{"compound": "fluorite-type AuAl2", "system": "+3% shear, axes [001] and [110]", "method": "LDA", "electronic DOS in a window of about ±0.2 eV centered on the Fermi energy [states/eV per atom]": 0.295, "average Fermi velocity [10⁵ m/s]": 11.10}
{"compound": "Ge4SiC3", "space_group": "R3m, No. 160", "method": "HSE", "electronic DOS in a window of about ±0.2 eV centered on the Fermi energy [states/eV per atom]": 0.167}
{"compound": "Rh4NiAl5", "space_group": "P4/mmm, No. 123", "system": "cell parameters taken from Co4NiAl5", "method": "r2SCAN+rVV10", "electronic DOS in a window of about ±0.2 eV centered on the Fermi energy [states/eV per atom]": 0.311}
{"compound": "SrCuSe2", "space_group": "Cmcm, No. 63", "system": "(001) biaxial strain, ε = +2.4%", "method": "r²SCAN", "electronic DOS in a window of about ±0.2 eV centered on the Fermi energy [states/eV per atom]": 0.141, "E_strain [meV per atom]": 7.735, "direction-averaged in-plane stress σ_ip (positive for tension) [GPa]": 1.927}
{"compound": "CoPtPdNi5", "space_group": "P4/mmm, No. 123", "system": "+0.5% strain applied along the [110] axis", "method": "r²SCAN", "electronic DOS in a window of about ±0.2 eV centered on the Fermi energy [states/eV per atom]": 0.981, "spin polarisation in the vicinity of the Fermi level [%]": -68.23, "largest on-site spin moment [μ_B]": 2.084}
{"compound": "Lu2Pd5PtSi", "space_group": "Cm, No. 8", "method": "r²SCAN", "electronic DOS in a window of about ±0.2 eV centered on the Fermi energy [states/eV per atom]": 0.275}
{"compound": "YCo2Ga2", "space_group": "I4/mmm, No. 139", "method": "LDA (VWN)", "electronic DOS in a window of about ±0.2 eV centered on the Fermi energy [states/eV per atom]": 0.565}
{"compound": "PuOs2Si2", "space_group": "I4/mmm, No. 139", "method": "r²SCAN", "electronic DOS in a window of about ±0.2 eV centered on the Fermi energy [states/eV per atom]": 0.783, "spin polarisation in the vicinity of the Fermi level [%]": 20.92, "largest on-site spin moment [μ_B]": 5.055}
{"compound": "Mn6Si", "space_group": "R-3m, No. 166", "method": "HSEsol", "remark": "doubtful: the run may have ended in a false, metastable or unconverged electronic or spin state", "electronic DOS in a window of about ±0.2 eV centered on the Fermi energy [states/eV per atom]": 0.335, "spin polarisation in the vicinity of the Fermi level [%]": -28.35, "largest on-site spin moment [μ_B]": 4.193}
{"compound": "Pt6GeSi2", "space_group": "Fmmm, No. 69", "system": "(001) biaxial strain, ε = +1.6%", "method": "LDA", "electronic DOS in a window of about ±0.2 eV centered on the Fermi energy [states/eV per atom]": 0.266}
{"compound": "RuCuP", "space_group": "F-43m, No. 216", "method": "HSE", "electronic DOS in a window of about ±0.2 eV centered on the Fermi energy [states/eV per atom]": 0.378, "average Fermi velocity [10⁵ m/s]": 7.916}
{"compound": "RuBi2", "space_group": "C2/m, No. 12", "method": "LDA (VWN)", "electronic DOS in a window of about ±0.2 eV centered on the Fermi energy [states/eV per atom]": 0.633}
{"compound": "Au3AgIn3Sb2", "space_group": "I-4m2, No. 119", "system": "(110) biaxial strain, ε = -1%", "method": "GGA-PBEsol", "electronic DOS in a window of about ±0.2 eV centered on the Fermi energy [states/eV per atom]": 0.278, "E_strain [meV per atom]": 0.852, "direction-averaged in-plane stress σ_ip (positive for tension) [GPa]": -0.646}
{"compound": "PtHg5", "space_group": "P-62m, No. 189", "method": "BEEF-vdW", "electronic DOS in a window of about ±0.2 eV centered on the Fermi energy [states/eV per atom]": 0.429}
{"compound": "BaPdGa6", "space_group": "P4/mmm", "system": "+2% biaxial strain in the (001) plane, other dimensions held", "method": "GGA-PBEsol", "remark": "doubtful", "electronic DOS in a window of about ±0.2 eV centered on the Fermi energy [states/eV per atom]": 0.368}
{"compound": "Mo3Se4Te2", "space_group": "Cm, No. 8", "system": "at 4.5 GPa", "method": "rev-vdW-DF2", "electronic DOS in a window of about ±0.2 eV centered on the Fermi energy [states/eV per atom]": 0.596}